DFT results

BaPd2As2 (P4/mmm) by WC (remark: doubtful: it includes the strain energy of another functional's geometry) → ΔHf -0.76 eV atom⁻¹